First-principles data

At the DFT (r2SCAN) level, the B4 zinc(II) oxide(112̄0) surface (top layer ZnO, then ZnO) shows an out-of-plane displacement of outer zinc atoms (positive away from the slab centre) of -0.23 Å and an out-of-plane displacement of outer oxygen atoms (positive away from the slab centre) of 0.00 Å.
At the r²SCAN+rVV10 level, the (010) surface of AgZnInSe3 (space group Cm) (ending in AgZnInSe3 over AgZnInSe3) shows an out-of-plane displacement of outer silver atoms (positive away from the slab centre) of -0.60 Å, an out-of-plane displacement of outer zinc atoms (positive away from the slab centre) of -0.60 Å and an out-of-plane displacement of outer indium atoms (positive away from the slab centre) of -0.49 Å.
At the DFT (r2SCAN) level, the Nb₆SrK₂Cl₁₈(011̄2) surface (space group #148) (top layer K, then 2 Cl) shows an out-of-plane displacement of outer potassium atoms (positive away from the slab centre) of -0.53 Å.
According to r²SCAN+rVV10, the triarsenic acid(010) surface (space group #2) (top layer H, then O and H) has an out-of-plane displacement of outer hydrogen atoms (positive away from the slab centre) of -0.61 Å.
According to DFT (r2SCAN), the GaNb₃C(130) surface (space group #63) (top layer Ga, then Nb) has an out-of-plane displacement of outer gallium atoms (positive away from the slab centre) of 0.14 Å.
At the DFT (r2SCAN) level, the Ga₈FeY₂(101) surface (space group #123) (top layer half a layer of Ga, then Ga and Y) shows an out-of-plane displacement of outer gallium atoms (positive away from the slab centre) of -0.17 Å.
According to r²SCAN+rVV10, the (001) surface of MgCd3Te4 (space group I-42m) (ending in half a plane of Cd over 2 Te) has an out-of-plane displacement of outer cadmium atoms (positive away from the slab centre) of -1.51 Å.
At the DFT (r2SCAN) level, the Cr₄YC₄(001) surface (space group #87) (top layer Cr4YC4, then Cr4YC4) shows an out-of-plane displacement of outer yttrium atoms (positive away from the slab centre) of -0.14 Å, an out-of-plane displacement of outer chromium atoms (positive away from the slab centre) of -0.04 Å and an out-of-plane displacement of outer carbon atoms (positive away from the slab centre) of -0.02 Å.
At the r²SCAN+rVV10 level, the (01-12) surface of Cs3Y2Br9 (space group R-3c) (ending in Br over Cs) shows an out-of-plane displacement of outer bromine atoms (positive away from the slab centre) of -0.07 Å.
According to DFT (r2SCAN), the (112) surface of Rh2CrSn (space group I4/mmm) (ending in Rh2CrSn over Rh2CrSn) has an out-of-plane displacement of outer rhodium atoms (positive away from the slab centre) of -0.15 Å, an out-of-plane displacement of outer tin atoms (positive away from the slab centre) of 0.16 Å and an out-of-plane displacement of outer chromium atoms (positive away from the slab centre) of -0.03 Å.
According to r²SCAN+rVV10, the (100) surface of Mg5TeSe4 (space group I-4m2) (ending in Mg5TeSe4 over Mg5TeSe4) has an out-of-plane displacement of outer selenium atoms (positive away from the slab centre) of 0.08 Å and an out-of-plane displacement of outer tellurium atoms (positive away from the slab centre) of 0.40 Å.
According to DFT (r2SCAN), the IrSrO₄(102) surface (space group #57) (top layer O, then O and O) has an out-of-plane displacement of outer oxygen atoms (positive away from the slab centre) of -0.16 Å.
According to DFT (r2SCAN), the copper aluminum sulfide(112) surface (space group #115) (top layer CuAlS₂, then CuAlS₂) has an out-of-plane displacement of outer aluminum atoms (positive away from the slab centre) of -0.58 Å and an out-of-plane displacement of outer copper atoms (positive away from the slab centre) of -0.50 Å.
According to DFT (r2SCAN), the (10-10) surface of Ti8Al4CN3 (space group P-3m1) (ending in 2 Al (out of Ti4Al2) over 4 Ti (out of Ti4Al2) and CN3) has an out-of-plane displacement of outer aluminum atoms (positive away from the slab centre) of -0.26 Å.
At the DFT (r2SCAN) level, the AgSnO₅P(100) surface (space group #15) (top layer O, then O and AgSnOP) shows an out-of-plane displacement of outer oxygen atoms (positive away from the slab centre) of -0.09 Å.
At the DFT (r2SCAN) level, the silver(I) tetrafluoroborate(100) surface (space group #62) (top layer F, then Ag) shows an out-of-plane displacement of outer fluorine atoms (positive away from the slab centre) of 0.19 Å.